First-principles data

Task: estimate the DFT-r2SCAN result for AlCuSc (P-62m).
Answer: ε2^inter(3 eV) 10 and ε2^inter(5 eV) 9.5

Q: What does r2SCAN shifted to the HSE06 gap give for CrFe2K2Se4 (C2/m)?
A: The long-wavelength refractive index is 2.64, the high-frequency dielectric constant is 6.98, the 589 nm refractive index is 2.57, the birefringence in the long-wavelength limit is 0.735, the optical anisotropy Δn (589 nm) is 0.630 and the direct-transition absorption onset at α = 1 × 10⁴ cm⁻¹ is 1.53 eV.

Q: What does r2SCAN+rVV10 give for C6H6CoNO3P (P-1)?
A: The elastic constant C11 is 32.5 GPa, the elastic constant C12 is 11.1 GPa, the elastic constant C13 is 10.9 GPa, the elastic constant C22 is 61.8 GPa, the elastic constant C23 is 13.3 GPa and the elastic constant C33 is 29.4 GPa.

Task: estimate the r2SCAN+rVV10 result for GaInHgTe4 (I-4).
Answer: elastic constant C16 0.8 GPa

Task: estimate the r2SCAN+rVV10 result for C14H20O8 (C2).
Answer: density of states effective mass for electrons 14 m₀, conduction band effective density of states Nc at 300 K 1.3e+21 cm⁻³, energy separation to the next conduction band 0.10 eV, effective hole mass 8.1 m₀, m*_DOS,h 11 m₀ and effective density of states at the valence band edge at 300 K 8.6e+20 cm⁻³

Q: What does DFT-r2SCAN give for ordered ZrAs0.5P0.5 (R3m)?
A: The zz component of the As electric-field-gradient tensor in its principal axis system is 0.10 ×10²¹ V/m², the EFG asymmetry parameter η at the As site is 0.00, the size of the As NMR quadrupolar coupling CQ is 0.747 MHz, the highest As NQR frequency is 0.373 MHz, the zz component of the P electric-field-gradient tensor in its principal axis system is 1.12 ×10²¹ V/m² and the EFG asymmetry parameter η at the P site is 0.00.

Task: estimate the DFT-r2SCAN result for BaAg2In2 (C2/c).
Answer: occupation n_5p per Ba atom 6.0, barycentre of the filled part of the Ba 5p band referenced to the Fermi energy -14.07 eV, occupation n_4d per Ag atom 9.8, barycentre of the filled part of the Ag 4d band referenced to the Fermi energy -5.16 eV, occupation n_5s per In atom 1.5 and barycentre of the filled part of the In 5s band referenced to the Fermi energy -5.40 eV

Q: What does DFT-HSE06 give for CH3CeO7S (P43)?
A: The computed smallest valence-to-conduction band separation at the same k-point is 4.66 eV.

Task: estimate the DFT-HSE06 result for VPS4 (C2/m).
Answer: computed bandgap 1.9 eV

Q: What does r2SCAN+rVV10 give for RbTiSe2S (P-1)?
A: The occupation n_4p per Rb atom is 6.0, the band center ε_4p − E_VBM of occupied Rb states is -10.77 eV, the occupation n_3d per Ti atom is 2.6, the band center ε_3d − E_VBM of occupied Ti states is -2.55 eV, the occupation n_4p per Se atom is 4.6 and the band center ε_4p − E_VBM of occupied Se states is -2.27 eV.

Task: estimate the r2SCAN+U result for V2O3 (P1).
Answer: elastic constant C11 289 GPa, elastic constant C12 145 GPa, elastic constant C13 99.2 GPa, elastic constant C22 365 GPa, elastic constant C23 141 GPa and elastic constant C33 175 GPa

Q: What does DFT-r2SCAN give for ZnAg3Ca2 (Fmmm)?
A: The Ca-3d N(EF) per eV per Ca atom is 0.45, the Ag-4d N(EF) per eV per Ag atom is 0.028 and the Zn-3d N(EF) per eV per Zn atom is 0.005.

Q: What does DFT-r2SCAN give for PuCrS3 (Pnma)?
A: The occupation n_3d per Cr atom is 4.7, the barycentre of the filled part of the Cr 3d band referenced to the Fermi energy is -2.79 eV, the occupation n_6d per Pu atom is 2.1, the occupation n_5f per Pu atom is 5.3, the barycentre of the filled part of the Pu 5f band referenced to the Fermi energy is -1.14 eV and the occupation n_3p per S atom is 4.5.

Task: estimate the DFT-r2SCAN result for In4Ni2Y3 (P-6).
Answer: position of the reflectivity dip 460 nm and reflectance R(λ_dip) 50 %

Q: What does DFT-r2SCAN give for AuPd9Nb2 (P4/mmm)?
A: The real part ε1 of the complex permittivity for 633 nm light is -0.15 and the Im(ε) at 633 nm is 40.

Task: estimate the DFT-r2SCAN result for TiNi3Al2 (P4/mmm).
Answer: L* 70, color coordinate a* -4, CIELAB b* -3 and colour coordinate C* (CIELAB) 5